{"formula": "Ca3LaP3", "sg": "P213", "xc": "r²SCAN", "principal component of the electric field gradient at the lanthanum site [×10²¹ V/m²]": -5.17, "EFG asymmetry (La)": 0.00, "absolute value of the nuclear quadrupole coupling constant of lanthanum [MHz]": 25.7, "highest-frequency La NQR line [MHz]": 5.52, "principal component of the electric field gradient at the phosphorus site [×10²¹ V/m²]": 2.71, "EFG asymmetry (P)": 0.77}
{"formula": "Sr2Zn4GaSn3", "sg": "P-4m2", "xc": "r²SCAN", "small-sphere absorption in water over the 400–700 nm range [μm²/μm³]": 11, "small-sphere absorption in water over the 700–1350 nm range [μm²/μm³]": 6.4}
{"formula": "Ta4WC5", "sg": "R-3m", "xc": "r²SCAN", "small-sphere absorption in water over the 400–700 nm range [μm²/μm³]": 27, "small-sphere absorption in water over the 700–1350 nm range [μm²/μm³]": 2.8}
{"formula": "Ba2Sr3Sb3", "sg": "P63/mcm", "xc": "r2SCAN+rVV10", "mean atomic volume [Å³ per atom]": 39}